Relaxed structures from a DFT study of randomly placed Os atoms on Al sites in Os2Al3 (I4/mmm); 6.0 per 100 lattice sites, or 10% of the Al sites, begun with parallel moments

They can include metastable forms, forms that only their symmetry keeps from distorting, and reference structures, such as a clean host or a free molecule. Many lattices were held, and may come from another functional. Learned potentials proposed many of the starting structures, and made any amorphous part.

A periodic cell (108 Al and 92 Os atoms, net moment 2.6 μB), relaxed in PBEsol with the lattice free:
200
Lattice="6.1792 12.3982 0.0035 -12.3227 6.1813 0.0054 -0.0033 0.006 14.3857" pbc="T T T"
Al -9.282 6.154 0.013
Al -6.183 15.562 0.038
Al -6.153 12.355 0.063
Al -3.008 15.594 0.071
Os 0.12 9.333 0.158
Os -4.601 4.619 1.342
Os -1.526 1.591 1.405
Os 1.463 7.555 1.351
Os -4.671 7.757 1.373
Os 1.624 11.006 1.418
Os 1.548 13.926 1.436
Os -1.534 4.608 1.512
Os 1.63 4.655 1.526
Os -1.531 7.724 1.488
Os -10.759 7.765 1.52
Os -4.646 10.812 1.515
Os -1.598 10.815 1.51
Os 4.506 10.839 1.525
Os -7.713 13.906 1.465
Os -1.531 13.944 1.549
Os -7.696 4.666 1.561
Os -7.705 7.693 1.583
Os -4.644 13.958 1.585
Os -4.667 17.056 1.586
Os -7.688 10.848 1.651
Al -6.05 6.135 2.746
Al -3.103 6.176 2.662
Al -3.148 3.069 2.75
Al 0.012 3.101 2.819
Al -6.07 3.157 2.793
Al -3.153 9.204 2.795
Al 2.999 9.159 2.762
Os 0.216 9.345 2.792
Al 0.009 12.399 2.81
Al 6.08 12.426 2.81
Al -9.292 6.17 2.861
Al -0.042 6.157 2.86
Al -6.101 9.205 2.881
Al -9.257 9.252 2.888
Al -6.149 12.414 2.908
Al -3.09 12.396 2.863
Al -6.23 15.515 2.855
Al -3.078 15.517 2.852
Os 3.021 6.385 2.968
Os 3.143 12.583 2.99
Os 1.668 10.89 4.147
Os -4.464 4.781 4.284
Os -4.529 7.515 4.291
Al -1.477 7.836 4.349
Al -1.5 10.742 4.338
Al -1.626 4.619 4.399
Al -7.674 4.657 4.379
Al 1.558 4.692 4.437
Al -10.82 7.715 4.423
Al -7.672 7.674 4.4
Al -4.608 10.796 4.389
Al -7.732 10.857 4.41
Al 4.521 10.898 4.424
Al -4.629 13.968 4.385
Al -1.484 13.963 4.372
Al -4.653 17.055 4.391
Al -1.586 1.557 4.534
Al 1.463 7.764 4.484
Al -7.747 13.934 4.49
Al 1.594 13.958 4.47
Os -6.13 9.219 5.642
Os 0.044 12.343 5.638
Os -3.037 12.376 5.629
Os -6.203 15.505 5.638
Os -3.048 15.482 5.646
Os -6.124 3.136 5.678
Os -0.016 3.118 5.653
Os -9.239 6.175 5.665
Os -0.093 6.198 5.693
Os -3.083 9.244 5.69
Os -9.231 9.268 5.664
Os 3.023 9.346 5.747
Os -6.142 12.36 5.658
Os 6.151 12.394 5.718
Os -3.107 3.132 5.803
Os -6.114 6.148 5.76
Os 3.06 6.214 5.773
Os 0.024 9.337 5.774
Os -3.016 6.223 5.861
Os 3.069 12.431 5.87
Al -4.611 13.956 7.136
Al -7.73 4.626 7.219
Al 1.523 4.627 7.216
Al -10.785 7.748 7.212
Al -7.724 7.736 7.218
Al -7.692 10.818 7.199
Al -4.602 10.81 7.177
Al -1.524 10.83 7.213
Al 4.614 10.861 7.245
Al -7.685 13.932 7.216
Os -1.472 13.922 7.151
Al -4.604 17.025 7.186
Al -1.511 1.56 7.287
Al -4.617 4.618 7.298
Al -1.49 4.586 7.287
Al -4.628 7.773 7.271
Al -1.485 7.822 7.279
Al 1.51 7.762 7.259
Al 1.541 10.844 7.284
Al 1.546 13.949 7.277
Os -6.125 12.371 8.618
Os -9.269 6.167 8.719
Os -6.166 6.174 8.718
Os -3.062 6.205 8.716
Os -6.184 9.276 8.724
Os -9.239 12.37 8.723
Os -3.057 12.393 8.658
Os -6.157 15.493 8.678
Os -3.054 15.472 8.697
Os -0.011 15.471 8.738
Os -6.136 18.573 8.749
Os -3.073 3.093 8.776
Os 0.021 3.099 8.753
Os 0.024 6.207 8.76
Os -9.217 9.294 8.752
Os -3.079 9.321 8.755
Os 0.006 9.321 8.793
Os 3.119 9.279 8.759
Os -0.018 12.403 8.753
Os 3.088 12.391 8.788
Al -4.608 13.956 9.855
Al -1.523 1.537 10.039
Al 1.552 4.646 10.006
Al -7.715 4.65 10
Al -4.594 4.654 10.032
Al -1.532 4.653 10.036
Al -10.771 7.73 9.996
Al -7.721 7.684 9.986
Al -4.611 7.724 9.998
Al -1.535 7.745 10.022
Al 1.554 7.773 10.014
Al -4.648 10.835 9.96
Al 4.641 10.848 10.032
Al -7.631 10.918 10.019
Al -1.556 10.859 10.04
Al -7.639 13.879 9.968
Al -1.56 13.935 10.026
Al 1.555 13.945 10.049
Al -4.626 17.008 9.985
Al 1.575 10.833 10.058
Al -6.171 3.112 11.539
Al -3.07 3.081 11.54
Al -9.298 6.149 11.549
Al -6.143 6.165 11.512
Al 3.056 6.234 11.51
Al -6.167 9.236 11.487
Al -9.224 9.284 11.514
Al 3.102 12.406 11.549
Os -5.873 12.577 11.487
Al 0.032 3.091 11.553
Al -12.296 6.18 11.576
Al -3.065 6.217 11.555
Al 0.019 6.207 11.554
Al -3.086 9.269 11.561
Al -0.006 9.297 11.566
Al 3.118 9.272 11.565
Al -3.159 12.409 11.586
Al 0.002 12.394 11.56
Al -6.153 15.461 11.558
Al -3.076 15.519 11.57
Os -7.64 10.876 12.734
Os -1.502 1.547 12.827
Os -1.518 4.645 12.809
Os -7.712 4.66 12.828
Os -4.61 4.654 12.798
Os -7.708 7.709 12.818
Os -4.673 7.762 12.845
Os 4.638 10.833 12.838
Os -1.588 13.946 12.849
Os 1.526 13.953 12.818
Os 1.614 4.626 12.852
Os -10.711 7.763 12.886
Os -1.512 7.773 12.881
Os 1.545 7.75 12.877
Os -4.684 10.774 12.923
Os 1.52 10.829 12.868
Os -1.585 10.859 12.881
Os -7.633 13.872 12.883
Os -4.626 17.002 12.872
Os -4.577 14.03 13.074
Al -3.073 3.091 14.295
Al 0.039 3.124 14.344
Al -0.052 6.089 14.318
Al -6.161 6.155 14.324
Al -3.071 6.191 14.302
Al 3.11 9.306 14.324
Al -9.185 12.315 14.31
Al -0.036 12.43 14.339
Al 3.141 12.456 14.269
Al -0.015 15.506 14.334
Al -12.316 6.188 14.374
Al -3.071 9.246 14.36
Os -9.032 9.314 14.385
Os -6.386 9.3 14.389
Os -3.146 12.424 14.382

A periodic cell (108 Al and 92 Os atoms, net moment 3.4 μB), relaxed in PBEsol with the lattice free:
200
Lattice="6.1787 12.3911 0.0042 -12.3275 6.1807 0.0007 0.0014 0.0044 14.3758" pbc="T T T"
Al -9.283 6.15 0.014
Os -9.033 9.316 0.006
Os -6.387 9.303 0.002
Al -6.148 12.363 0.049
Os -3.086 12.415 0.027
Al -6.158 15.535 0.014
Al -3.053 15.559 0.05
Os 0.124 9.335 0.164
Os -4.602 4.623 1.336
Os -1.525 1.596 1.41
Os 1.464 7.547 1.354
Os -4.676 7.761 1.359
Os 1.627 10.998 1.422
Os -1.535 4.611 1.507
Os 1.631 4.66 1.538
Os -1.535 7.732 1.481
Os -10.758 7.763 1.519
Os -4.652 10.819 1.508
Os -1.603 10.808 1.517
Os 4.515 10.821 1.521
Os -7.703 13.904 1.45
Os 1.555 13.918 1.452
Os -7.696 4.657 1.551
Os -7.703 7.695 1.573
Os -4.631 13.947 1.559
Os -1.534 13.943 1.556
Os -4.668 17.048 1.581
Os -7.687 10.851 1.655
Al -3.104 6.18 2.647
Al -3.145 3.076 2.745
Al -6.052 6.137 2.737
Al 0.014 3.104 2.821
Al -6.063 3.16 2.793
Al 3 9.149 2.759
Al -3.168 9.206 2.785
Os 0.221 9.336 2.798
Al 0.007 12.391 2.812
Al 6.08 12.417 2.811
Al -6.217 15.503 2.843
Al -9.286 6.165 2.856
Al -0.056 6.165 2.86
Al -9.256 9.248 2.887
Al -6.096 9.203 2.877
Al -6.141 12.418 2.895
Al -3.096 12.39 2.871
Al -3.083 15.517 2.851
Os 3.037 6.397 2.967
Os 3.165 12.552 2.99
Os 1.671 10.884 4.148
Os -4.458 4.782 4.272
Os -4.518 7.518 4.28
Al -1.492 7.84 4.347
Al -1.505 10.736 4.335
Al -1.635 4.619 4.395
Al -7.666 4.655 4.376
Al 1.562 4.697 4.423
Al -10.819 7.713 4.41
Al -7.666 7.673 4.397
Al -4.612 10.794 4.401
Al -7.729 10.855 4.406
Al 4.529 10.879 4.432
Al -4.628 13.964 4.395
Al -1.488 13.961 4.367
Al -4.657 17.052 4.386
Al -1.588 1.561 4.529
Al 1.46 7.755 4.486
Al -7.744 13.934 4.492
Al 1.598 13.946 4.454
Os -0.014 3.12 5.642
Os -6.129 9.22 5.641
Os 0.043 12.339 5.63
Os -3.041 12.375 5.637
Os -6.202 15.496 5.641
Os -3.049 15.479 5.643
Os -6.119 3.133 5.673
Os -9.236 6.172 5.655
Os -0.102 6.196 5.684
Os -3.085 9.245 5.698
Os -9.235 9.266 5.653
Os 3.02 9.341 5.749
Os -6.145 12.359 5.686
Os 6.149 12.39 5.714
Os -3.111 3.131 5.798
Os -6.104 6.148 5.752
Os 3.066 6.211 5.771
Os 0.018 9.335 5.771
Os -3.021 6.218 5.864
Os 3.071 12.426 5.866
Os -1.473 13.919 7.145
Al -7.72 4.63 7.21
Al 1.52 4.629 7.202
Al -10.791 7.739 7.195
Al -7.721 7.733 7.203
Al -7.695 10.815 7.191
Al -4.605 10.819 7.187
Al -1.532 10.836 7.216
Al 4.618 10.854 7.242
Al -7.684 13.932 7.218
Al -4.614 13.949 7.155
Al -4.609 17.022 7.179
Al -1.51 1.562 7.282
Al -4.615 4.615 7.294
Al -1.49 4.581 7.281
Al -4.625 7.768 7.262
Al -1.483 7.815 7.275
Al 1.505 7.759 7.251
Al 1.53 10.85 7.273
Al 1.545 13.942 7.271
Os 0.025 3.093 8.744
Os -9.265 6.167 8.705
Os -6.163 6.179 8.716
Os -3.056 6.204 8.716
Os 3.082 6.192 8.707
Os -9.233 9.278 8.724
Os -6.181 9.276 8.706
Os -3.07 9.311 8.742
Os 3.103 9.291 8.74
Os -6.136 12.375 8.719
Os -3.068 12.4 8.686
Os -0.025 12.406 8.749
Os -6.155 15.487 8.682
Os -3.051 15.474 8.68
Os -0.009 15.468 8.734
Os -6.14 18.561 8.741
Os -3.071 3.092 8.772
Os 0.031 6.203 8.753
Os 0.008 9.323 8.785
Os 3.088 12.389 8.782
Al -4.58 14.002 9.909
Al -1.521 1.537 10.033
Al -1.525 4.649 10.029
Al 1.554 4.638 9.993
Al -7.714 4.651 9.991
Al -4.593 4.656 10.028
Al -10.775 7.718 9.982
Al -7.723 7.69 9.974
Al -4.605 7.724 9.994
Al -1.526 7.743 10.016
Al 1.554 7.779 10.008
Al -7.703 10.849 9.983
Al -4.613 10.785 9.963
Al 4.636 10.844 10.026
Al -1.55 10.852 10.036
Al -7.705 13.936 9.962
Al -1.562 13.946 10.023
Al 1.556 13.942 10.044
Al -4.618 17.008 9.982
Al 1.567 10.845 10.05
Os -6.006 12.491 11.367
Al -6.169 3.115 11.535
Al -3.063 3.083 11.531
Al 0.038 3.085 11.549
Al -9.291 6.15 11.543
Al -6.144 6.17 11.503
Al -3.057 6.216 11.545
Al 0.025 6.205 11.546
Al 3.05 6.232 11.499
Al -6.163 9.241 11.483
Al -9.245 9.266 11.516
Al 3.106 12.403 11.546
Al -12.301 6.18 11.568
Al -3.072 9.264 11.561
Al 0.002 9.295 11.562
Al 3.103 9.289 11.572
Al -3.151 12.396 11.557
Al -0.002 12.398 11.555
Al -6.153 15.471 11.551
Al -3.079 15.517 11.583
Os -7.643 10.88 12.718
Os -1.499 1.548 12.822
Os -1.511 4.644 12.799
Os 1.616 4.625 12.849
Os -7.709 4.659 12.824
Os -4.608 4.656 12.784
Os -7.708 7.716 12.811
Os -4.669 7.771 12.831
Os 4.641 10.828 12.838
Os -7.63 13.861 12.843
Os 1.53 13.951 12.812
Os 1.547 7.748 12.872
Os -10.713 7.757 12.882
Os -1.506 7.771 12.872
Os -4.687 10.814 12.893
Os 1.52 10.834 12.864
Os -1.575 10.854 12.87
Os -1.586 13.941 12.85
Os -4.625 17.008 12.867
Os -4.619 13.954 12.96
Al -3.069 3.093 14.286
Al 0.045 3.123 14.345
Al -0.051 6.088 14.31
Al -6.158 6.156 14.307
Al -3.066 6.192 14.286
Al -3.077 9.259 14.34
Al 3.115 9.296 14.318
Al -9.182 12.315 14.301
Al -0.023 12.429 14.337
Al 3.149 12.453 14.269
Al -0.008 15.494 14.33
Al -12.32 6.187 14.368

A periodic cell (108 Al and 92 Os atoms, net moment 2.8 μB), relaxed in PBEsol with the lattice free:
200
Lattice="-12.3383 -0.0009 -0.0019 0.0021 0.0058 14.4378 0.0013 15.4088 0.0064" pbc="T T T"
Al -6.216 6.125 0.012
Al -3.103 6.177 0.01
Al -12.317 9.281 0.011
Os -9.267 9.262 0.042
Al -6.155 12.33 0.008
Al -3.096 12.32 0.015
Al -6.204 9.287 0.058
Al -3.097 9.282 0.099
Os -4.7 1.531 1.415
Os -1.501 1.54 1.389
Os -10.871 1.595 1.45
Os -7.648 1.575 1.397
Os -4.581 4.54 1.425
Os -1.596 4.575 1.393
Os -10.8 13.892 1.423
Os -7.698 13.887 1.42
Os -10.809 4.584 1.5
Os -7.728 4.551 1.501
Os -10.788 7.685 1.522
Os -4.664 7.698 1.524
Os -1.457 7.686 1.512
Os -10.787 10.819 1.501
Os -1.488 10.82 1.541
Os -4.593 13.907 1.546
Os -1.524 13.866 1.511
Os -7.73 7.685 1.568
Os -7.72 10.808 1.558
Os -4.64 10.812 1.586
Al -9.249 0.122 2.701
Al -3.08 6.194 2.669
Al -3.055 0.079 2.762
Al -9.266 6.109 2.822
Al -6.148 6.067 2.793
Al -3.065 9.233 2.842
Al -3.058 12.329 2.839
Al -9.264 12.379 2.774
Al -12.328 15.389 2.821
Al -6.204 15.374 2.811
Os -9.233 2.978 2.943
Al -6.091 3.133 2.893
Al -0.098 3.136 2.867
Os -0.02 6.009 2.938
Al -6.173 9.244 2.873
Al -12.304 9.269 2.864
Al -9.262 9.251 2.858
Al -6.176 12.414 2.868
Os -3.089 2.845 2.951
Os -12.266 12.419 2.968
Os -4.391 4.719 4.241
Os -1.722 4.731 4.219
Os -7.938 13.972 4.242
Al -10.754 4.582 4.443
Al -7.769 4.559 4.449
Al -10.821 7.635 4.424
Al -4.633 7.634 4.377
Al -1.476 7.644 4.411
Al -7.718 7.661 4.401
Al -7.722 10.842 4.396
Al -4.624 10.805 4.384
Al -1.496 10.829 4.421
Al -4.562 13.907 4.393
Al -7.74 1.537 4.464
Al -4.603 1.526 4.494
Al -10.79 1.606 4.467
Al -1.554 1.551 4.519
Al -10.795 10.853 4.463
Al -10.725 13.867 4.454
Al -1.518 13.862 4.455
Os -6.183 9.244 5.63
Os -3.063 9.192 5.622
Os -6.209 12.418 5.645
Os -12.289 0.018 5.693
Os -6.129 3.104 5.709
Os -0.044 3.134 5.719
Os -6.157 6.104 5.7
Os -9.252 6.153 5.748
Os -12.304 9.245 5.679
Os -9.265 9.26 5.669
Os -3.082 12.33 5.706
Os -6.176 15.399 5.712
Os -3.1 3.113 5.803
Os -0.003 6.112 5.779
Os -9.232 12.349 5.823
Os -12.306 12.351 5.806
Os -3.058 15.401 5.769
Os -9.263 0.024 5.877
Os -9.266 3.055 5.855
Os -3.052 6.163 5.882
Al -7.72 7.729 7.229
Al -4.739 7.771 7.171
Al -1.428 7.778 7.206
Al -7.689 10.77 7.227
Al -4.672 10.801 7.159
Al -1.507 10.791 7.2
Al -4.635 13.869 7.243
Al -4.629 1.518 7.278
Al -1.503 1.522 7.297
Al -10.873 1.581 7.323
Os -7.686 1.578 7.269
Al -10.791 4.617 7.299
Al -7.713 4.634 7.278
Al -4.695 4.571 7.261
Al -1.476 4.562 7.279
Al -10.778 7.721 7.255
Al -10.802 10.766 7.28
Al -10.821 13.869 7.323
Al -7.675 13.865 7.307
Al -1.518 13.886 7.267
Os -3.088 6.18 8.53
Os -3.089 9.259 8.539
Os -3.088 3.088 8.74
Os -6.169 6.173 8.733
Os -6.167 9.254 8.73
Os -3.079 12.315 8.698
Os -9.246 0.01 8.794
Os -6.157 0.008 8.774
Os -9.244 3.086 8.818
Os -6.166 3.09 8.802
Os -0.008 3.105 8.824
Os -9.254 6.178 8.789
Os -0.006 6.186 8.763
Os -9.251 9.242 8.78
Os -12.332 9.252 8.768
Os -9.25 12.321 8.78
Os -6.14 12.305 8.753
Os -0.03 12.297 8.803
Os -3.084 15.396 8.788
Os -0.002 15.4 8.815
Al -4.574 7.715 9.884
Al -1.616 7.73 9.913
Al -4.544 4.704 10.037
Al -1.622 4.695 10.039
Al -7.69 7.711 10.042
Al -4.554 10.741 9.977
Al -1.628 10.724 10.013
Al -7.694 10.786 10.04
Al -4.598 13.827 10.045
Al -10.807 1.545 10.094
Al -7.702 1.539 10.091
Al -4.6 1.549 10.071
Al -1.562 1.548 10.072
Al -10.815 4.662 10.091
Al -7.699 4.657 10.08
Al -10.806 7.708 10.066
Al -10.796 10.786 10.072
Al -10.808 13.832 10.081
Al -7.684 13.84 10.068
Al -1.57 13.841 10.059
Os -3.099 6.38 11.486
Os -3.141 9.098 11.496
Al -9.257 3.108 11.587
Al -6.135 3.121 11.579
Al -3.085 3.109 11.589
Al -0.034 3.122 11.591
Al -9.248 6.186 11.619
Al -6.122 6.202 11.595
Al -0.06 6.207 11.602
Al -9.24 9.243 11.615
Al -6.113 9.244 11.608
Al -0.044 9.24 11.606
Al -9.241 12.306 11.586
Al -6.124 12.287 11.601
Al -3.081 12.275 11.635
Al -0.058 12.29 11.592
Al -9.253 15.394 11.587
Al -6.138 15.387 11.581
Al -3.085 15.391 11.609
Al -0.02 15.386 11.592
Os -10.792 1.529 12.881
Os -7.703 1.53 12.859
Os -4.631 1.546 12.86
Os -1.546 1.547 12.862
Os -10.814 4.646 12.896
Os -7.685 4.644 12.874
Os -4.595 4.694 12.891
Os -1.591 4.692 12.905
Os -10.799 7.728 12.918
Os -7.683 7.729 12.916
Os -1.587 10.728 12.939
Os -10.796 10.773 12.892
Os -7.692 10.77 12.906
Os -4.62 13.829 12.893
Os -1.555 13.845 12.909
Os -10.784 13.854 12.875
Os -7.703 13.858 12.868
Os -4.64 7.725 13.048
Os -1.57 7.749 13.031
Os -4.607 10.742 12.967
Al -3.108 3.038 14.345
Al -9.247 3.076 14.336
Al -6.162 3.111 14.347
Al -0.003 3.089 14.346
Al -6.14 15.357 14.349
Al -12.303 6.156 14.407
Al -9.228 6.164 14.413
Al -9.221 12.31 14.371
Al -0.011 12.327 14.37
Os -9.244 15.382 14.435
Al -3.089 15.409 14.383
Al -0.021 15.39 14.35

A periodic cell (108 Al and 92 Os atoms, net moment 2.1 μB), relaxed in PBEsol with the lattice free:
200
Lattice="-12.3442 -0.0018 -0.0011 0.0015 0.0047 14.4276 0.0023 15.4119 0.0054" pbc="T T T"
Al -6.222 6.123 0.012
Al -12.313 9.286 0.013
Os -9.261 9.261 0.043
Al -6.157 12.337 0.009
Al -3.095 12.322 0.012
Os -9.249 15.39 0.007
Al -6.203 9.294 0.054
Al -3.097 9.283 0.088
Os -4.7 1.535 1.408
Os -1.509 1.543 1.395
Os -7.647 1.581 1.415
Os -4.58 4.549 1.415
Os -1.6 4.577 1.389
Os -7.704 13.892 1.439
Os -10.881 1.591 1.451
Os -7.732 4.549 1.511
Os -10.82 4.593 1.507
Os -10.789 7.688 1.521
Os -4.665 7.701 1.514
Os -1.461 7.695 1.498
Os -10.801 10.827 1.523
Os -1.487 10.818 1.539
Os -10.808 13.887 1.458
Os -4.588 13.909 1.546
Os -1.533 13.881 1.503
Os -7.727 7.686 1.57
Os -7.719 10.804 1.555
Os -4.635 10.814 1.582
Al -9.256 0.132 2.718
Al -3.08 6.2 2.663
Al -3.067 0.089 2.769
Al -9.267 6.115 2.825
Al -6.146 6.068 2.793
Al -3.07 9.231 2.837
Al -3.053 12.33 2.84
Al -9.263 12.364 2.777
Al -6.192 15.386 2.811
Al -0.001 15.401 2.829
Os -9.256 2.98 2.941
Al -6.075 3.143 2.894
Al -0.102 3.141 2.867
Os -0.034 6.023 2.934
Al -6.169 9.245 2.87
Al -12.31 9.256 2.864
Al -9.264 9.251 2.857
Al -6.165 12.405 2.858
Os -3.104 2.855 2.951
Os -12.33 12.428 2.978
Os -4.39 4.732 4.24
Os -1.723 4.734 4.22
Os -7.916 13.955 4.231
Al -10.767 4.591 4.439
Al -7.768 4.559 4.439
Al -10.825 7.635 4.423
Al -4.632 7.634 4.382
Al -1.482 7.648 4.419
Al -7.716 7.665 4.399
Al -10.804 10.846 4.443
Al -7.719 10.839 4.391
Al -4.622 10.804 4.387
Al -1.504 10.813 4.426
Al -10.73 13.88 4.433
Al -4.567 13.907 4.393
Al -4.608 1.533 4.503
Al -10.804 1.609 4.468
Al -7.733 1.557 4.456
Al -1.563 1.56 4.518
Al -1.536 13.88 4.462
Os -6.182 9.246 5.631
Os -3.066 9.193 5.629
Os -6.208 12.417 5.645
Os -12.303 0.019 5.69
Os -6.132 3.11 5.712
Os -0.047 3.138 5.716
Os -6.16 6.106 5.701
Os -9.253 6.154 5.74
Os -12.308 9.244 5.68
Os -9.268 9.262 5.662
Os -3.083 12.33 5.707
Os -6.187 15.401 5.7
Os -9.259 0.024 5.847
Os -9.27 3.059 5.847
Os -3.104 3.118 5.805
Os -0.005 6.116 5.779
Os -12.312 12.354 5.78
Os -9.238 12.354 5.798
Os -3.066 15.408 5.768
Os -3.051 6.167 5.892
Al -7.724 7.732 7.225
Al -4.741 7.771 7.176
Al -1.427 7.781 7.212
Al -7.698 10.776 7.22
Al -4.672 10.803 7.163
Al -1.505 10.795 7.199
Al -4.637 13.874 7.241
Al -4.636 1.519 7.279
Al -1.505 1.523 7.293
Al -10.872 1.576 7.311
Os -7.696 1.577 7.262
Al -10.795 4.618 7.293
Al -7.717 4.634 7.272
Al -4.695 4.576 7.264
Al -1.477 4.567 7.281
Al -10.778 7.722 7.252
Al -10.804 10.773 7.268
Al -10.821 13.875 7.306
Al -7.686 13.87 7.297
Al -1.519 13.889 7.263
Os -3.088 6.184 8.544
Os -3.088 9.261 8.548
Os -3.088 3.089 8.74
Os -6.174 6.174 8.733
Os -6.172 9.26 8.728
Os -6.145 12.312 8.746
Os -3.078 12.319 8.698
Os -9.252 0.011 8.783
Os -6.164 0.008 8.769
Os -9.248 3.083 8.81
Os -6.172 3.088 8.797
Os -0.004 3.104 8.815
Os -9.257 6.177 8.784
Os 0 6.187 8.763
Os -9.254 9.248 8.773
Os -12.332 9.258 8.765
Os -9.256 12.327 8.768
Os -0.025 12.305 8.787
Os -3.085 15.399 8.784
Os 0.001 15.403 8.805
Al -4.586 7.721 9.887
Al -1.602 7.736 9.919
Al -4.551 4.7 10.035
Al -1.615 4.693 10.038
Al -7.696 7.714 10.036
Al -4.559 10.75 9.975
Al -1.62 10.732 10.01
Al -7.7 10.797 10.032
Al -4.602 13.83 10.041
Al -10.812 1.542 10.086
Al -7.707 1.536 10.086
Al -4.605 1.547 10.067
Al -1.558 1.546 10.065
Al -10.816 4.657 10.083
Al -7.706 4.652 10.074
Al -10.804 7.712 10.059
Al -10.797 10.796 10.06
Al -10.811 13.838 10.07
Al -7.693 13.845 10.059
Al -1.564 13.846 10.052
Os -3.104 6.384 11.479
Os -3.141 9.104 11.491
Al -9.262 3.104 11.585
Al -6.141 3.117 11.574
Al -3.087 3.105 11.576
Al -0.028 3.12 11.584
Al -9.252 6.185 11.612
Al -6.136 6.199 11.581
Al -0.043 6.205 11.589
Al -9.243 9.25 11.604
Al -0.027 9.25 11.595
Al -6.125 9.254 11.593
Al -9.247 12.313 11.586
Al -6.131 12.295 11.594
Al -3.078 12.282 11.623
Al -0.049 12.297 11.59
Al -9.258 15.398 11.584
Al -6.143 15.389 11.577
Al -3.084 15.394 11.598
Al -0.015 15.389 11.586
Os -10.798 1.528 12.878
Os -7.708 1.528 12.861
Os -4.633 1.545 12.85
Os -1.546 1.548 12.851
Os -10.816 4.644 12.893
Os -7.691 4.642 12.868
Os -4.598 4.697 12.873
Os -1.591 4.695 12.883
Os -10.798 7.731 12.91
Os -7.689 7.732 12.908
Os -1.582 10.732 12.927
Os -10.794 10.777 12.894
Os -7.696 10.778 12.899
Os -4.621 13.832 12.883
Os -1.553 13.848 12.901
Os -10.787 13.859 12.88
Os -7.71 13.861 12.871
Os -4.654 7.727 13.026
Os -1.559 7.752 13.005
Os -4.607 10.747 12.951
Al -3.109 3.043 14.329
Al -9.252 3.075 14.336
Al -6.167 3.113 14.34
Al -0.008 3.091 14.339
Al -6.145 15.358 14.345
Al -0.02 15.392 14.347
Al -3.096 0.006 14.362
Al -12.312 6.157 14.394
Al -9.23 6.163 14.408
Al -3.1 6.188 14.426
Al -9.23 12.315 14.379
Al -0.006 12.332 14.368
